| formula | space group | theory | remark | ΔE_mix vs. Cmcm ZrRh and Cmcm ZrRu [meV/atom] |
|---|---|---|---|---|
| Zr2RuRh | Amm2, #38 | DFT-PBEsol | doubtful: the cell and its end members may not have kept one structure | -20.05 |